tetragonal Hf₂AgZn₂ (space group P4/mbm, #127)
functional: r2SCAN
lattice constant a: 6.700 Å
lattice constant c: 3.954 Å

tetragonal Fe₆GaSi (space group P4/mmm, #123), aluminum-for-gallium substitution, 1 in 4
functional: PBEsol
lattice constant a: 3.953 Å
lattice constant c: 5.611 Å
mean distance from the doped site to its 8 nearest neighbours: 2.454 Å
change in volume per atom: -0.085 %

orthorhombic CdHg₄SSe₄ (space group F222, #22), gallium-for-mercury substitution (next to 4 Se), 1 in 12
functional: r2SCAN
lattice constant a: 6.113 Å
lattice constant b: 6.125 Å
lattice constant c: 30.48 Å
mean distance from the doped site to its 4 nearest neighbours: 2.446 Å
change in volume per atom: -0.524 %

trigonal Y₃AsTe₂ (space group P-3m1, #164)
functional: r2SCAN
lattice constant a: 4.246 Å
lattice constant c: 10.66 Å

Zr2VSe6, Sb substituting for Se in a sheet, 1 in 24
functional: PBEsol
lattice constant a: 6.205 Å
height between the outermost atoms: 3.571 Å
mean distance from the doped site to its 3 nearest neighbours: 2.887 Å
change in area per atom: -0.703 %

hexagonal CuCNS (space group P6₃mc, #186), selenium-for-carbon substitution, 1 in 8
functional: HSE06
lattice constant a: 3.902 Å
lattice constant c: 11.01 Å
mean distance from the doped site to its nearest neighbour: 1.644 Å
change in volume per atom: 1.345 %

trigonal HfSn₂Pt₂S₁₀ (space group P3m1, #156), gallium-for-tin substitution (site 1 of 2), 1 in 6
functional: r2SCAN+rVV10
lattice constant a: 3.606 Å
lattice constant c: 27.27 Å
mean distance from the doped site to its 6 nearest neighbours: 2.471 Å
change in volume per atom: -2.939 %

orthorhombic Pb₂Sn₂Se₃Te (space group Pmmm, #47)
functional: r2SCAN
lattice constant a: 4.364 Å
lattice constant b: 6.231 Å
lattice constant c: 8.721 Å

orthorhombic SbTaO₄ (space group Pnna, #52), nitrogen-for-oxygen substitution (2-fold site), 3.12% N
functional: HSE06
lattice constant a: 5.575 Å
lattice constant b: 11.94 Å
lattice constant c: 4.953 Å
mean distance from the doped site to its 2 nearest neighbours: 2.125 Å
change in volume per atom: 0.332 %

orthorhombic Hf₃Co₃Ga (space group Cmcm, #63), silicon-for-gallium substitution, 1 in 6
functional: r2SCAN
lattice constant a: 3.920 Å
lattice constant b: 9.115 Å
lattice constant c: 12.07 Å
mean distance from the doped site to its 4 nearest neighbours: 2.336 Å
change in volume per atom: -0.373 %

orthorhombic AgAlSSe (space group I2₁2₁2₁, #24), phosphorus-for-selenium substitution, 1 in 8
functional: r2SCAN
lattice constant a: 5.779 Å
lattice constant b: 5.902 Å
lattice constant c: 10.64 Å
mean distance from the doped site to its 4 nearest neighbours: 2.386 Å
change in volume per atom: -0.599 %

monoclinic Mg₃Zn₃S₅Se (space group Cm, #8)
functional: HSE06
lattice constant a: 6.836 Å
lattice constant b: 11.88 Å
lattice constant c: 6.843 Å
density: 3.219 g/cm³
mean distance to the nearest neighbour: 2.387 Å
β of the conventional cell: 109.3 °

hexagonal WSnS₂Se₂ (space group P-6m2, #187), indium-for-tin substitution, 1 in 4
functional: r2SCAN+D3(BJ)
lattice constant a: 3.425 Å
lattice constant c: 12.70 Å
mean distance from the doped site to its 6 nearest neighbours: 2.668 Å
change in volume per atom: -0.247 %

HgZn2SSe2 (space group Imm2), P substituting for Se (next to 2 Hg and 2 Zn), 1 in 10
functional: r2SCAN
lattice constant a: 3.967 Å
lattice constant b: 4.046 Å
lattice constant c: 17.53 Å
mean distance from the doped site to its 4 nearest neighbours: 2.382 Å
change in volume per atom: -1.064 %

rhombohedral ScInN₂ (space group R3m, #160)
functional: r2SCAN
lattice constant a: 3.247 Å
lattice constant c: 63.06 Å

Y2Ni4Ge3Si (space group P-4m2)
functional: r2SCAN
lattice constant a: 4.005 Å
lattice constant c: 9.635 Å

cubic Ra₂PbTeO₆ (space group Fm-3m, #225)
functional: HSE06
lattice constant a: 8.741 Å
density: 8.781 g/cm³
mean distance to the nearest neighbour: 2.217 Å
shortest distance between two atoms: 1.933 Å

Ti6ZnBi (space group Pm-3)
functional: r2SCAN
lattice constant a: 5.174 Å

triclinic Hf₅SSe₉ (space group P1, #1), iodine-for-selenium substitution (site 7 of 9), 1 in 18
functional: r2SCAN+D3(BJ)
lattice constant a: 3.735 Å
lattice constant b: 6.262 Å
lattice constant c: 16.28 Å
mean distance from the doped site to its 3 nearest neighbours: 2.963 Å
change in volume per atom: 1.401 %

triclinic K₂Sb₂SeTe₃ (space group P1, #1)
functional: r2SCAN
lattice constant a: 6.798 Å
lattice constant b: 7.017 Å
lattice constant c: 7.680 Å

orthorhombic Ag₂HgSnS₂Se₂ (space group Fmm2, #42)
functional: r2SCAN
lattice constant a: 8.228 Å
lattice constant b: 8.461 Å
lattice constant c: 12.13 Å

hexagonal V₂WMoS₈ (space group P-6m2, #187)
functional: r2SCAN+D3(BJ)
lattice constant a: 3.168 Å
lattice constant c: 24.39 Å

tetragonal HfSb₂ (space group I4/mcm, #140), tantalum-for-hafnium substitution, 1 in 8
functional: r2SCAN
lattice constant a: 6.799 Å
lattice constant c: 6.138 Å
mean distance from the doped site to its 10 nearest neighbours: 2.984 Å
change in volume per atom: -0.998 %

orthorhombic SrPF (space group Cmcm, #63)
functional: r2SCAN
lattice constant a: 4.191 Å
lattice constant b: 13.92 Å
lattice constant c: 3.943 Å
density: 3.973 g/cm³
mean distance to the nearest neighbour: 2.403 Å
mean distance from P to its 2 nearest neighbours: 2.264 Å

Cr3Ni5 (space group Cmmm)
functional: r2SCAN
remark: doubtful
lattice constant a: 7.116 Å
lattice constant b: 7.226 Å
lattice constant c: 3.535 Å

monoclinic Cs₃NaPb₄ (space group P2₁/m, #11), tin-for-lead substitution (5-fold site), 1 in 16
functional: r2SCAN
lattice constant a: 7.451 Å
lattice constant b: 11.13 Å
lattice constant c: 9.493 Å
mean distance from the doped site to its 5 nearest neighbours: 3.154 Å
change in volume per atom: -0.279 %

trigonal BaMgCu₂Si₂ (space group P-3m1, #164), zinc-for-copper substitution, 12.5% Zn
functional: r2SCAN
lattice constant a: 4.190 Å
lattice constant c: 7.774 Å
mean distance from the doped site to its 7 nearest neighbours: 2.683 Å
change in volume per atom: 0.834 %

B2 NiAl (space group Pm-3m, #221), bismuth-for-nickel substitution, 1 in 16
functional: r2SCAN
lattice constant a: 2.916 Å
mean distance from the doped site to its 8 nearest neighbours: 2.736 Å
change in volume per atom: 5.696 %

tetragonal CaCo₂SiGe (space group I4mm, #107)
functional: r2SCAN
lattice constant a: 3.897 Å
lattice constant c: 10.10 Å

monoclinic HfCo₄Zn₈ (space group C2/m, #12)
functional: r2SCAN
lattice constant a: 9.768 Å
lattice constant b: 8.480 Å
lattice constant c: 4.849 Å

monoclinic B₃Si (space group C2/m, #12), mercury-for-boron substitution (site 4 of 4), 1 in 48
functional: r2SCAN
lattice constant a: 10.71 Å
lattice constant b: 12.57 Å
lattice constant c: 6.284 Å
mean distance from the doped site to its 6 nearest neighbours: 2.231 Å
change in volume per atom: 2.919 %

orthorhombic ZrTeS₄ (space group Pmn2₁, #31)
functional: rev-vdW-DF2
lattice constant a: 3.725 Å
lattice constant b: 6.580 Å
lattice constant c: 11.65 Å